We ran BEEF-vdW on rescaled rev-vdW-DF2 geometries on substitutional Ti at the Mo site 4.6 Å below the Mo/Si-terminated (110) surface of tetragonal MoSi2 (remark: the same calculation in rev-vdW-DF2 missed its lab check on pure metals) and found that its substitution energy of Ti for Mo relative to bulk Ti and bulk Mo is 0.36 eV.
We ran r²SCAN ΔSCF on r²SCAN+rVV10 geometries on a C atom (bonded to 3 H and N; one of 8 alike) of intact adsorbed Hf(NMe2)4 on clean InP(110) surface (coverage 0.68 × 10¹⁴ cm⁻²) (remark: not checked against measurements) and found that its C 1s binding-energy shift relative to gas-phase Hf(NMe2)4 (C bonded to 3 H and N), averaged over 8 atoms of this kind is -0.51 eV, its initial-state contribution to the C 1s core-level binding-energy shift relative to C bonded to 3 H and N in gaseous Hf(NMe2)4, averaged over 8 such atoms is 1.10 eV and its screening (final-state) component of the C 1s XPS shift relative to the 8-atom average for C bonded to 3 H and N in free Hf[N(CH3)2]4 molecules is -1.61 eV.
We ran r²SCAN on an O atom (bonded to 2 In and 1 Ga; 2.75 Å from the defect) at an O vacancy holding one H (charge +1; as H on metal; the missing O was bonded to 2 In and 1 Ga; nearest metals In at 1.9 Å, Ga at 2.0 Å, In at 2.5 Å, In at 3.4 Å and In at 3.4 Å) in a-InGaO (In:Ga = 2:1) (remark: not checked against measurements; a learned potential made the glass; without the cell's charged background, about 0.2 eV higher per unit of positive charge; with the core hole its sign may differ) and found that its initial-state O 1s binding energy relative to the average for oxygen in the defect-free film is -0.45 eV and its O 1s binding energy shift in the initial-state approximation, relative to the same atom without the defect is 0.24 eV.
When an ordered monolayer of the carboxylic acid C19H38O2 (R-COOH → RCOO* + H*, R = octadecyl, H* on a surface anion) on pristine RuO2(110) (3.4 × 10¹⁴ molecules/cm², 2 per cell) is calculated with r²SCAN+rVV10 on rev-vdW-DF2 geometries (remark: not checked against measurements; r2SCAN+rVV10's magnetism here may be an artefact), the WF of the uncoated surface is 5.62 eV.
We ran harmonic transition-state theory on optB88-vdW//rev-vdW-DF2 on the reaction ZrCp2Cl2* + H* → ZrCpCl2* + CpH* on Si-terminated ZrSi2(021) (axes c < a < b) (remark: the same calculation in rev-vdW-DF2 missed its lab check on barriers; the barrier may be far too high, as the path may not begin at the reactant's lowest pose; DFT didn't follow the whole path) and found that its base-10 logarithm of the per-site forward rate constant in s⁻¹ at 200 °C and unit coverages is -2.5, its base-10 logarithm of the per-site forward rate constant in s⁻¹ at 300 °C and unit coverages is 0.3, its base-10 logarithm of the per-site forward rate constant in s⁻¹ at 400 °C and unit coverages is 2.2 and its log10 of the backward rate constant in site⁻¹ s⁻¹ at 300 °C and unit coverages is -4.8.
We ran LAK on r²SCAN geometries on a Ga atom (bonded to 4 O; 3.75 Å from the defect) at interstitial H (charge -1; as a hydroxyl; nearest metals Ga at 2.4 Å, Ga at 2.5 Å, In at 2.6 Å, Ga at 3.0 Å and Ga at 3.1 Å) in a-InGaO (In:Ga = 1:5) (remark: such values missed their lab check; a learned potential made the glass; metals trap two of the electrons, and in HSE06 such forms are almost never as stable as charge +1) and found that its C_Q (e²qQ/h) of ⁷¹Ga is -14.7 MHz.
We ran r²SCAN ΔSCF on r²SCAN+rVV10 geometries on a Cl atom (bonded to Ta of the surface) of reacted SiH2Cl2 (split into ClH2Si (on O) and Cl (on Ta)) on Ta2O5 (amorphous, 4.7 surface OH per nm²) (coverage 0.79 × 10¹⁴ cm⁻²) (remark: its lab check passed, but had no case like this; one small patch, and a learned potential made the glass; the surface is metastable, as it has a lower form; other products may be lower) and found that its Cl 2p3/2 core-level binding energy (CLBE, from the surface's pre-adsorption vacuum level, aligned to one measured peak) is 202.59 eV.
When initially bare MgO(100), after replacing 2.8 O per nm² by S (1.41 nm² cell) is calculated with HSE06//r²SCAN+rVV10, the modification-induced vacuum level shift, measured against the potential deep inside the slab is 1.87 eV.